1. NbHfB$_4$ (space group Immm, No. 71), (112) surface plane: r²SCAN+rVV10 workfunction 4.39 eV